With DFT (r2SCAN), we obtain for substitutional mercury on the gallium site (3-fold site) in Ga<sub>2</sub>AlN<sub>2</sub>P (P6<sub>3</sub>mc) (6.25% Hg doping) an a-axis length of 3.363 angstrom, a c-axis length of 16.92 angstrom, an average bond length at the dopant site (3 nearest neighbors) of 2.289 angstrom and a per-atom volume change ΔV/V<sub>0</sub> of 1.097 %.
Calculations on CuInGe<sub>2</sub>O<sub>6</sub> (R3) with DFT (r2SCAN) yield a density of states N(E) averaged over approximately E<sub>F</sub> ± 0.4 eV of 0.666 states/eV per atom.
With rMS-RPBEl, we obtain for the (001) surface of PdPS (P213) (8.7 Å film) a work function φ of 5.08 eV.
With OFR2, we obtain for Mn5Si3-type Zr<sub>5</sub>Si<sub>3</sub> (P6<sub>3</sub>/mcm) a density of states N(E) averaged over approximately E<sub>F</sub> ± 0.4 eV of 0.510 states/eV per atom.
Calculations on VCoSi (Pnma) with DFT (LDA) (remark: doubtful: it includes the strain energy of another functional's geometry) yield a formation energy of -0.67 eV atom⁻¹.
Calculations on an isolated sheet of ordered GeS<sub>0.5</sub>Te<sub>0.5</sub> (Pmc2<sub>1</sub>) (2-layer-thick film) with hybrid DFT (HSE06) (remark: doubtful: the result may have an error that comes from the set-up or the analysis) yield an average electron effective mass of 0.42 m0.
Calculations on a (100)-oriented Ta<sub>6</sub>Ru<sub>5</sub>Rh surface (C2/m) (t<sub>film</sub> = 18.7 Å) with vdW-DF3-opt1 yield a work function φ of 4.74 eV.
Calculations on a neutral Sn interstitial in Sn3Ge8Si (Cm) (36-atom cell) with DFT (r2SCAN) yield a largest atomic shift in the host crystal of 0.209 angstrom.
With hybrid DFT (HSE06), we obtain for a (100)-oriented Hf<sub>2</sub>ZrNbN<sub>4</sub> surface (I-4m2) (t<sub>film</sub> = 6.7 Å) a density of states N(E) averaged over approximately E<sub>F</sub> ± 0.2 eV of 0.297 states/eV per atom.
With hybrid DFT (HSE06), we obtain for a (100)-oriented IrZn<sub>8</sub> surface (I4/mmm) (t<sub>film</sub> = 4.1 Å) (remark: doubtful: it includes the strain energy of another functional's geometry) a surface energy per unit area of 0.91 J/m^2.
With DFT-PBEsol, we obtain for ScBN<sub>2</sub> (P3m1) a static relative permittivity of 35.6.
With PET-MAD-S 1.6+D3(BJ) (machine-learned potential), we obtain for LaY<sub>3</sub>Cu<sub>4</sub>S<sub>4</sub>Te<sub>4</sub> (P1) a bulk elastic modulus of 69 GPa.
With PBEsol+U, we obtain for a (010)-oriented NbVO<sub>5</sub> surface (P2<sub>1</sub>/m) (t<sub>film</sub> = 5.5 Å) a VBM depth below vacuum of 7.06 eV.
With r2SCAN+rVV10, we obtain for substitutional carbon on the nickel site in trirutile-type NiTa<sub>2</sub>O<sub>6</sub> (substitution level 1/4) a net spin magnetisation per cell of 6 μB and a max. atomic spin moment m<sub>s</sub> of 1.704 μB.
With DFT-PBEsol, we obtain for a neutral missing silver atom (next to 6 Ag and 6 Al) in Ag<sub>5</sub>Al<sub>7</sub> (P2/m) (24-atom simulation cell) a density of states N(E) averaged over approximately E<sub>F</sub> ± 0.4 eV of 0.359 states/eV per atom.
With DFT-PBEsol, we obtain for Ir<sub>3</sub>B<sub>2</sub> (Fdd2) a formation energy of -0.17 eV atom⁻¹.
With hybrid DFT (HSE06), we obtain for V substituting for Zr in ZrRuNiIn (F-43m) (1 in 8) a substitution energy E<sub>sub</sub> of 1.47 eV.
Calculations on Ba<sub>4</sub>ZrTa<sub>2</sub>RuO<sub>12</sub> (R-3m) with DFT-PBEsol yield a formation energy of -2.88 eV atom⁻¹.
Calculations on an isolated sheet of RhSb<sub>3</sub>S<sub>8</sub> (R-3m) (1L nanosheet) with HSE06+D3(BJ) yield a calculated energy gap of 0.00 eV.
With PBEsol+DMFT, we obtain for NbMoS3Se (P1) a maximum long-time d-shell magnetic moment in the paramagnetic phase of 0.159 μB and an instantaneous d-shell moment (maximum over sites) of 1.760 μB.
Calculations on an isolated sheet of CdI<sub>2</sub> (R-3m) (3-layer-thick film) with r2SCAN+D3(BJ)-ATM yield a cleavage energy E<sub>cl</sub> of 0.17 J/m^2.
With MACE-MPA-0 (machine-learned potential), we obtain for ordered Mn<sub>3</sub>Si<sub>0.75</sub>Ge<sub>0.25</sub> (Pm-3m) a formation energy of -0.26 eV atom⁻¹.
Calculations on a (110)-oriented Cd<sub>2</sub>ZnSSe<sub>2</sub> surface (Cmc2<sub>1</sub>) (t<sub>film</sub> = 18.6 Å) with SevenNet-0 (machine-learned potential) yield a surface energy per unit area of 0.64 J/m^2.
Calculations on a (001)-oriented Ta<sub>2</sub>Pt<sub>4</sub>Ni<sub>3</sub> surface (C2/m) (t<sub>film</sub> = 22.6 Å) with DFT-PBEsol yield a surface energy per unit area of 2.71 J/m^2.